Simulation summary

Sc6Mn3AlGa2C3 (C2/m), -2.4% axial strain in the [100] direction by r2SCAN → average DOS within approximately ±0.4 eV of the Fermi level 0.358 states/eV per atom, total energy per atom referenced to zero strain 5.679 meV atom⁻¹, axial stress under uniaxial loading (tensile positive) -4.984 GPa
MoCo4Cu (I422) by r2SCAN → volume 12.5 A^3/atom
Cd3MgS2Te2 (Pmm2), -1.6% biaxial strain in the (100) plane by r2SCAN → reciprocal of the direction-averaged inverse hole effective mass 0.340 m0, total energy per atom referenced to zero strain 3.729 meV atom⁻¹, avg. in-plane stress (+ = tension) -1.160 GPa
InAlO3 (R3c), -2% equibiaxial strain in (10-10) by QSGW → computed lowest direct bandgap 5.507 eV